At the r²SCAN + spin-orbit coupling level, electron transport in ReO3-type O$_{3}$W (remark: The undoped crystal's own electrons and holes change the coefficient by 10 μV/K or more up to 10¹⁹ per cm³ at 900 K, and the second set's often at heavier doping and lower temperature too. Those values hang on the gap, and on giving electrons and holes the same relaxation time. r2SCAN usually makes a gap too narrow. HSE06 gives these bands a gap of 1.51 eV) shows a Seebeck coefficient α for a doping density of 1e+18/cm³ at 900 K of -381 uV/K, a Seebeck coefficient α for a doping density of 1e+19/cm³ at 900 K of -422 uV/K, a Seebeck coefficient α for a doping density of 1e+20/cm³ at 900 K of -270 uV/K and a Seebeck coefficient α for a doping density of 1e+21/cm³ at 900 K of -107 uV/K.
At the HSE06 + spin-orbit coupling level, p-type carriers in Cu$_{2}$HfTe$_{3}$ [C2/m, monoclinic] shows a Seebeck coefficient α for a doping density of 1e+18/cm³ at 900 K of 55 uV/K, a Seebeck coefficient α for a doping density of 1e+19/cm³ at 900 K of 212 uV/K, a Seebeck coefficient α for a doping density of 1e+20/cm³ at 900 K of 163 uV/K and a Seebeck coefficient α for a doping density of 1e+21/cm³ at 900 K of 72 uV/K.
At the r²SCAN + spin-orbit coupling level, holes in C4H6ClCuN10 [P2/c] (remark: The undoped crystal's own electrons and holes change the coefficient by 10 μV/K or more up to 10¹⁸ per cm³ at 300 K, up to 10²⁰ at 600 K and up to 10²⁰ at 900 K, and the second set's often at heavier doping and lower temperature too. Those values hang on the gap, and on giving electrons and holes the same relaxation time. r2SCAN usually makes a gap too narrow. HSE06 gives these bands a gap of 1.34 eV; The holes are so heavy that they may hop rather than move in bands, which the calculation assumes) shows a Seebeck coefficient α for a doping density of 1e+18/cm³ at 900 K of 179 uV/K, a Seebeck coefficient α for a doping density of 1e+19/cm³ at 900 K of 184 uV/K, a Seebeck coefficient α for a doping density of 1e+20/cm³ at 900 K of 225 uV/K and a Seebeck coefficient α for a doping density of 1e+21/cm³ at 900 K of 165 uV/K.
At the HSE06 + spin-orbit coupling level, holes in Ag2Cu2TiS4 [I-42m] shows a Seebeck coefficient α for a doping density of 1e+18/cm³ at 900 K of 770 uV/K, a Seebeck coefficient α for a doping density of 1e+19/cm³ at 900 K of 572 uV/K, a Seebeck coefficient α for a doping density of 1e+20/cm³ at 900 K of 375 uV/K and a Seebeck coefficient α for a doping density of 1e+21/cm³ at 900 K of 187 uV/K.
At the r²SCAN + spin-orbit coupling level, electron transport in chalcopyrite MgP$_{2}$Si shows a Seebeck coefficient α for a doping density of 1e+18/cm³ at 900 K of -521 uV/K, a Seebeck coefficient α for a doping density of 1e+19/cm³ at 900 K of -326 uV/K and a Seebeck coefficient α for a doping density of 1e+20/cm³ at 900 K of -163 uV/K.
At the r²SCAN + spin-orbit coupling level, holes in YVO2(SeO3)2 [Aem2] shows a Seebeck coefficient α for a doping density of 1e+18/cm³ at 900 K of 684 uV/K, a Seebeck coefficient α for a doping density of 1e+19/cm³ at 900 K of 490 uV/K, a Seebeck coefficient α for a doping density of 1e+20/cm³ at 900 K of 292 uV/K and a Seebeck coefficient α for a doping density of 1e+21/cm³ at 900 K of 98 uV/K.
At the HSE06 + spin-orbit coupling level, p-type carriers in AlGaSe$_{3}$TeZn [P1, triclinic] shows a Seebeck coefficient α for a doping density of 1e+18/cm³ at 900 K of 674 uV/K, a Seebeck coefficient α for a doping density of 1e+19/cm³ at 900 K of 476 uV/K, a Seebeck coefficient α for a doping density of 1e+20/cm³ at 900 K of 288 uV/K and a Seebeck coefficient α for a doping density of 1e+21/cm³ at 900 K of 133 uV/K.
At the r²SCAN + spin-orbit coupling level, p-type carriers in B$_{2}$Ca$_{3}$Ni$_{7}$ [R$\bar{3}$m, rhombohedral] (remark: The undoped crystal's own electrons and holes change the coefficient by 10 μV/K or more up to 10²¹ per cm³ at 300 K, up to 10²¹ at 600 K and up to 10²¹ at 900 K, and the second set's often at heavier doping and lower temperature too. Those values, of which some even have their sign reversed, hang on the overlap, and on giving electrons and holes the same relaxation time. r2SCAN can close a real gap. HSE06 gives these bands no gap) shows a Seebeck coefficient α for a doping density of 1e+18/cm³ at 900 K of -20 uV/K, a Seebeck coefficient α for a doping density of 1e+19/cm³ at 900 K of -20 uV/K, a Seebeck coefficient α for a doping density of 1e+20/cm³ at 900 K of -19 uV/K and a Seebeck coefficient α for a doping density of 1e+21/cm³ at 900 K of -7 uV/K.
At the HSE06 + spin-orbit coupling level, electron transport in BiGaO$_{4}$Sr [Cmcm, orthorhombic] shows a Seebeck coefficient α for a doping density of 1e+18/cm³ at 900 K of -596 uV/K, a Seebeck coefficient α for a doping density of 1e+19/cm³ at 900 K of -398 uV/K, a Seebeck coefficient α for a doping density of 1e+20/cm³ at 900 K of -211 uV/K and a Seebeck coefficient α for a doping density of 1e+21/cm³ at 900 K of -82 uV/K.
At the HSE06 + spin-orbit coupling level, electron transport in stibioclaudetite (AsO$_{3}$Sb) [P2$_{1}$/c, monoclinic] shows a Seebeck coefficient α for a doping density of 1e+18/cm³ at 900 K of -711 uV/K, a Seebeck coefficient α for a doping density of 1e+19/cm³ at 900 K of -513 uV/K, a Seebeck coefficient α for a doping density of 1e+20/cm³ at 900 K of -318 uV/K and a Seebeck coefficient α for a doping density of 1e+21/cm³ at 900 K of -139 uV/K.
At the HSE06 + spin-orbit coupling level, electron transport in CuLaSi [P6$_{3}$/mmc, hexagonal] shows a Seebeck coefficient α for a doping density of 1e+18/cm³ at 900 K of -31 uV/K, a Seebeck coefficient α for a doping density of 1e+19/cm³ at 900 K of -31 uV/K, a Seebeck coefficient α for a doping density of 1e+20/cm³ at 900 K of -32 uV/K and a Seebeck coefficient α for a doping density of 1e+21/cm³ at 900 K of -36 uV/K.
At the HSE06 + spin-orbit coupling level, holes in cubic CsCdCl3 [Pm-3m] shows a Seebeck coefficient α for a doping density of 1e+18/cm³ at 900 K of 748 uV/K, a Seebeck coefficient α for a doping density of 1e+19/cm³ at 900 K of 550 uV/K, a Seebeck coefficient α for a doping density of 1e+20/cm³ at 900 K of 351 uV/K and a Seebeck coefficient α for a doping density of 1e+21/cm³ at 900 K of 158 uV/K.
At the HSE06 + spin-orbit coupling level, electron transport in tetragonal SeTl shows a Seebeck coefficient α for a doping density of 1e+18/cm³ at 900 K of -194 uV/K, a Seebeck coefficient α for a doping density of 1e+19/cm³ at 900 K of -339 uV/K, a Seebeck coefficient α for a doping density of 1e+20/cm³ at 900 K of -208 uV/K and a Seebeck coefficient α for a doping density of 1e+21/cm³ at 900 K of -89 uV/K.
According to r²SCAN + spin-orbit coupling, p-type carriers in rhombohedral B$_{4}$C [R$\bar{3}$m, rhombohedral] has a Seebeck coefficient α for a doping density of 1e+18/cm³ at 900 K of 760 uV/K, a Seebeck coefficient α for a doping density of 1e+19/cm³ at 900 K of 562 uV/K, a Seebeck coefficient α for a doping density of 1e+20/cm³ at 900 K of 363 uV/K and a Seebeck coefficient α for a doping density of 1e+21/cm³ at 900 K of 168 uV/K.
At the r²SCAN + spin-orbit coupling level, electrons in SnGeO4 [Cmmm] shows a Seebeck coefficient α for a doping density of 1e+18/cm³ at 900 K of -448 uV/K, a Seebeck coefficient α for a doping density of 1e+19/cm³ at 900 K of -255 uV/K and a Seebeck coefficient α for a doping density of 1e+20/cm³ at 900 K of -96 uV/K.
According to HSE06 + spin-orbit coupling, p-type carriers in BaMgO$_{5}$Y$_{2}$ [Immm, orthorhombic] has a Seebeck coefficient α for a doping density of 1e+18/cm³ at 900 K of 842 uV/K, a Seebeck coefficient α for a doping density of 1e+19/cm³ at 900 K of 643 uV/K, a Seebeck coefficient α for a doping density of 1e+20/cm³ at 900 K of 445 uV/K and a Seebeck coefficient α for a doping density of 1e+21/cm³ at 900 K of 248 uV/K.
According to r²SCAN + spin-orbit coupling, electron transport in CdCu$_{2}$GeS$_{2}$Se$_{2}$ [Fmm2, orthorhombic] (remark: The undoped crystal's own electrons and holes change the coefficient by 10 μV/K or more up to 10¹⁸ per cm³ at 600 K and up to 10¹⁹ at 900 K, and the second set's often at heavier doping and lower temperature too. Those values hang on the gap, and on giving electrons and holes the same relaxation time. r2SCAN usually makes a gap too narrow. HSE06 gives these bands a gap of 1.19 eV) has a Seebeck coefficient α for a doping density of 1e+18/cm³ at 900 K of -202 uV/K, a Seebeck coefficient α for a doping density of 1e+19/cm³ at 900 K of -199 uV/K and a Seebeck coefficient α for a doping density of 1e+20/cm³ at 900 K of -117 uV/K.
According to r²SCAN + spin-orbit coupling, electrons in Ag2BiScS4 [P2/m] (remark: The undoped crystal's own electrons and holes change the coefficient by 10 μV/K or more up to 10¹⁸ per cm³ at 900 K, and the second set's often at heavier doping and lower temperature too. Those values hang on the gap, and on giving electrons and holes the same relaxation time. r2SCAN usually makes a gap too narrow. HSE06 gives these bands a gap of 1.15 eV) has a Seebeck coefficient α for a doping density of 1e+18/cm³ at 900 K of -335 uV/K, a Seebeck coefficient α for a doping density of 1e+19/cm³ at 900 K of -498 uV/K, a Seebeck coefficient α for a doping density of 1e+20/cm³ at 900 K of -312 uV/K and a Seebeck coefficient α for a doping density of 1e+21/cm³ at 900 K of -138 uV/K.
At the r²SCAN + spin-orbit coupling level, electron transport in ordered Mg$_{0.25}$Zn$_{0.75}$O [Pmn2$_{1}$, orthorhombic] shows a Seebeck coefficient α for a doping density of 1e+18/cm³ at 900 K of -468 uV/K, a Seebeck coefficient α for a doping density of 1e+19/cm³ at 900 K of -274 uV/K and a Seebeck coefficient α for a doping density of 1e+20/cm³ at 900 K of -109 uV/K.
According to HSE06 + spin-orbit coupling, electron transport in As$_{2}$CaGa$_{2}$ [P6$_{3}$/mmc, hexagonal] has a Seebeck coefficient α for a doping density of 1e+18/cm³ at 900 K of -104 uV/K, a Seebeck coefficient α for a doping density of 1e+19/cm³ at 900 K of -382 uV/K, a Seebeck coefficient α for a doping density of 1e+20/cm³ at 900 K of -243 uV/K and a Seebeck coefficient α for a doping density of 1e+21/cm³ at 900 K of -119 uV/K.
At the HSE06 + spin-orbit coupling level, electron transport in B$_{2}$InNbO$_{6}$ [Pmn2$_{1}$, orthorhombic] shows a Seebeck coefficient α for a doping density of 1e+18/cm³ at 900 K of -685 uV/K, a Seebeck coefficient α for a doping density of 1e+19/cm³ at 900 K of -488 uV/K, a Seebeck coefficient α for a doping density of 1e+20/cm³ at 900 K of -299 uV/K and a Seebeck coefficient α for a doping density of 1e+21/cm³ at 900 K of -149 uV/K.
According to r²SCAN + spin-orbit coupling, electron transport in O$_{3}$S [P2$_{1}$/c, monoclinic] has a Seebeck coefficient α for a doping density of 1e+18/cm³ at 900 K of -611 uV/K, a Seebeck coefficient α for a doping density of 1e+19/cm³ at 900 K of -413 uV/K, a Seebeck coefficient α for a doping density of 1e+20/cm³ at 900 K of -222 uV/K and a Seebeck coefficient α for a doping density of 1e+21/cm³ at 900 K of -68 uV/K.
At the r²SCAN + spin-orbit coupling level, electron transport in low-temperature argyrodite AsILi$_{6}$S$_{5}$ shows a Seebeck coefficient α for a doping density of 1e+18/cm³ at 900 K of -503 uV/K, a Seebeck coefficient α for a doping density of 1e+19/cm³ at 900 K of -307 uV/K and a Seebeck coefficient α for a doping density of 1e+20/cm³ at 900 K of -134 uV/K.
At the HSE06 + spin-orbit coupling level, p-type carriers in BaO$_{5}$PdY$_{2}$ [P4/mbm, tetragonal] shows a Seebeck coefficient α for a doping density of 1e+18/cm³ at 900 K of 851 uV/K, a Seebeck coefficient α for a doping density of 1e+19/cm³ at 900 K of 652 uV/K, a Seebeck coefficient α for a doping density of 1e+20/cm³ at 900 K of 454 uV/K and a Seebeck coefficient α for a doping density of 1e+21/cm³ at 900 K of 257 uV/K.
At the r²SCAN + spin-orbit coupling level, electron transport in In$_{2}$O$_{5}$P [P$\bar{1}$, triclinic] shows a Seebeck coefficient α for a doping density of 1e+18/cm³ at 900 K of -634 uV/K, a Seebeck coefficient α for a doping density of 1e+19/cm³ at 900 K of -436 uV/K, a Seebeck coefficient α for a doping density of 1e+20/cm³ at 900 K of -244 uV/K and a Seebeck coefficient α for a doping density of 1e+21/cm³ at 900 K of -82 uV/K.
At the HSE06 + spin-orbit coupling level, electron transport in Bi$_{2}$O$_{6}$W [Pca2$_{1}$, orthorhombic] shows a Seebeck coefficient α for a doping density of 1e+18/cm³ at 900 K of -666 uV/K, a Seebeck coefficient α for a doping density of 1e+19/cm³ at 900 K of -467 uV/K, a Seebeck coefficient α for a doping density of 1e+20/cm³ at 900 K of -272 uV/K and a Seebeck coefficient α for a doping density of 1e+21/cm³ at 900 K of -93 uV/K.
At the r²SCAN + spin-orbit coupling level, holes in Y2AlF9 [P-3m1] (remark: The holes are so heavy that they may hop rather than move in bands, which the calculation assumes) shows a Seebeck coefficient α for a doping density of 1e+18/cm³ at 900 K of 893 uV/K, a Seebeck coefficient α for a doping density of 1e+19/cm³ at 900 K of 695 uV/K, a Seebeck coefficient α for a doping density of 1e+20/cm³ at 900 K of 496 uV/K and a Seebeck coefficient α for a doping density of 1e+21/cm³ at 900 K of 298 uV/K.
At the r²SCAN + spin-orbit coupling level, holes in YCuPb [P63mc] (remark: The undoped crystal's own electrons and holes change the coefficient by 10 μV/K or more up to 10²⁰ per cm³ at 300 K, up to 10²⁰ at 600 K and up to 10²¹ at 900 K, and the second set's often at heavier doping and lower temperature too. Those values, of which some even have their sign reversed, hang on the overlap, and on giving electrons and holes the same relaxation time. r2SCAN can close a real gap. HSE06 gives these bands no gap) shows a Seebeck coefficient α for a doping density of 1e+18/cm³ at 900 K of -35 uV/K, a Seebeck coefficient α for a doping density of 1e+19/cm³ at 900 K of -35 uV/K, a Seebeck coefficient α for a doping density of 1e+20/cm³ at 900 K of -32 uV/K and a Seebeck coefficient α for a doping density of 1e+21/cm³ at 900 K of 19 uV/K.
At the r²SCAN + spin-orbit coupling level, electron transport in Ag$_{2}$O$_{4}$Sr [I4$_{1}$/a, tetragonal] (remark: The undoped crystal's own electrons and holes change the coefficient by 10 μV/K or more up to 10¹⁸ per cm³ at 900 K, and the second set's often at heavier doping and lower temperature too. Those values hang on the gap, and on giving electrons and holes the same relaxation time. r2SCAN usually makes a gap too narrow. HSE06 gives these bands a gap of 2.47 eV) shows a Seebeck coefficient α for a doping density of 1e+18/cm³ at 900 K of -627 uV/K, a Seebeck coefficient α for a doping density of 1e+19/cm³ at 900 K of -562 uV/K, a Seebeck coefficient α for a doping density of 1e+20/cm³ at 900 K of -366 uV/K and a Seebeck coefficient α for a doping density of 1e+21/cm³ at 900 K of -170 uV/K.
At the HSE06 + spin-orbit coupling level, electrons in Li2SnSe3 [Cc] shows a Seebeck coefficient α for a doping density of 1e+18/cm³ at 900 K of -564 uV/K, a Seebeck coefficient α for a doping density of 1e+19/cm³ at 900 K of -369 uV/K, a Seebeck coefficient α for a doping density of 1e+20/cm³ at 900 K of -202 uV/K and a Seebeck coefficient α for a doping density of 1e+21/cm³ at 900 K of -93 uV/K.
At the r²SCAN + spin-orbit coupling level, p-type carriers in AgMo$_{2}$O$_{8}$Sc [P$\bar{3}$m1, trigonal] (remark: The holes are so heavy that they may hop rather than move in bands, which the calculation assumes) shows a Seebeck coefficient α for a doping density of 1e+18/cm³ at 900 K of 864 uV/K, a Seebeck coefficient α for a doping density of 1e+19/cm³ at 900 K of 666 uV/K, a Seebeck coefficient α for a doping density of 1e+20/cm³ at 900 K of 467 uV/K and a Seebeck coefficient α for a doping density of 1e+21/cm³ at 900 K of 266 uV/K.
According to r²SCAN + spin-orbit coupling, electrons in Zn3Al2S6 [R3] has a Seebeck coefficient α for a doping density of 1e+18/cm³ at 900 K of -491 uV/K, a Seebeck coefficient α for a doping density of 1e+19/cm³ at 900 K of -300 uV/K and a Seebeck coefficient α for a doping density of 1e+20/cm³ at 900 K of -167 uV/K.